amorphous In-Ga-Zn oxide (In:Ga:Zn = 2:1:1), O vacancy (charge +1; the missing O was bonded to 1 In, 1 Ga and 1 Zn; nearest metals Zn at 1.7 Å, Ga at 2.0 Å, In at 2.2 Å, Ga at 2.8 Å and Zn at 3.5 Å) by LAK on r²SCAN geometries (remark: not checked against measurements; a learned potential made the glass; it may ionize in a larger cell; this form is never the stable one in HSE06) → RMS field spread σB of the whole In, Ga and H EPR hyperfine pattern about its center of gravity 45.0 mT, RMS field spread σB of the whole In, Ga and H EPR hyperfine pattern about its center of gravity (largest single-nucleus contribution excluded) 8.7 mT, participation ratio P of the spin distribution (~170-atom cell, whole cell = 1) 0.052
Sn₂LaLi (space group Cmcm, No. 63), DFT-r2SCAN optimised structure, c0 < a0 < b0 by r²SCAN + spin-orbit coupling + Boltzmann transport with a constant mean free path (remark: the same calculation in r2SCAN missed its lab check; so anisotropic that a polycrystal's value can lie far from the mean) → ordinary RH at 295 K (H ∥ a, low-field limit, negative if electron-like) -30.5 ×10⁻¹⁰ m³/C, low-field Hall coefficient R0 for H ∥ b at T = 295 K 2.07 ×10⁻¹⁰ m³/C, ordinary Hall resistivity per unit field ρH/B at 295 K for weak B along c (negative for electron-like conduction) -20.9 ×10⁻¹⁰ m³/C, low-field ordinary Hall constant at 295 K, averaged over field directions (positive if hole-like) -16.4 ×10⁻¹⁰ m³/C
an adatom of Cl on free-standing monolayer PdSe2 (pentagonal) by rev-vdW-DF2 → lowest-energy charge state for a mid-gap Fermi level 0.00 e
first intermediate of aqueous Si-N bond cleavage by H2O, assisted by NH₃, in Si(NH₂)₃-N(SiH₃)₂ (silicon nitride cluster model), 3 further explicit waters, etchant at 1 mol/L, associative path; at this point: adduct by ωB97M-V/SMD//B3LYP-D4 → WBI of the Si–N bond to the leaving group 0.65, IAO charge on the central Si atom 1.69 e, IAO partial charge of the leaving nitrogen atom -1.32 e, Wiberg index of the Si–O bond just formed 0.46
gaseous CuCl(PH3), name: chloro(phosphine)copper by r²SCAN-D4//ωB97X-D3(BJ) (remark: not checked against measurements) → vertical IP 9.13 eV, adiabatic electron affinity EA_ad 0.30 eV, anion vertical detachment energy 0.85 eV
Mo(110) covered by one pseudomorphic Nb monolayer by r²SCAN+rVV10 (remark: the added element's arrangement is assumed) → Ed − EF (outermost-layer Nb atoms) 0.77 eV
a free-standing (101) film of 6 cation layers cut from rutile (P42/mnm) SnO2, bare by r²SCAN+rVV10 (remark: not checked against measurements; the k-mesh can miss a band edge) → IP (average of both sides) 7.53 eV, electron affinity referenced to the mean vacuum level of the two surfaces 6.20 eV, calculated energy band gap (counting any surface states) 1.3 eV
ruthenium (space group P6₃/mmc, No. 194), (101̄0)[1̄21̄0] shear loading, all other σij = 0 by r2SCAN (remark: past the first instability in r2SCAN) → length of the most stretched Ru–Ru bond at 14% shear strain 2.922 Å, length of the most stretched Ru–Ru bond at 17.5% shear strain 2.994 Å, length of the most stretched Ru–Ru bond at 19.2% shear strain 3.032 Å, length of the most stretched Ru–Ru bond at 21% shear strain 3.072 Å
second transition state in the aqueous cleavage of the Si-N bond of Si(NH2)3-NHSi(OH)3 (a cluster model of silicon nitride) by HF with H3O⁺, 3 further explicit waters, etchant at 1 mol/L, its parts already together, associative path; at this point: Si-O forms by ωB97M-V/SMD//B3LYP-D4 → WBI of the Si–N bond to the leaving group 0.69, IAO charge on the central Si atom 1.79 e, IAO partial charge of the leaving nitrogen atom -1.21 e, Wiberg bond index of the forming Si–O bond 0.14
α-quartz SiO2 (space group P3221), interstitial Ag, net spin 1 μB at charge +2 and 0 μB at charge +1 by DD-r²SCAN → ε(+2/+1) − Ev 1.58 eV, Ec − ε(+2/+1) 9.00 eV
gas-phase reaction SiMe2(NMe2)2 + HF → SiMeF(NMe2)2 + CH4 by PBE0-D3(BJ) → reaction enthalpy at 298 K -156.1 kJ mol⁻¹, entropy change of the reaction at 298 K and 1 bar 2 J/(mol K)
hydroxylated (1̄11)-oriented monoclinic HfO₂ surface with 2.3 × 10¹⁴ terminal and 2.3 × 10¹⁴ bridging OH per cm², band of the antisymmetric C-H stretch of CH3 bonded to O (6 modes per cell) at the reacting site after the step O-H* + Hf(OMe)4 → O-Hf(OMe)3* + MeOH, 1.3 nm² per periodic cell by PBEsol (remark: not checked against measurements; the product may have lower forms) → out-of-plane IR intensity per cell 13 km/mol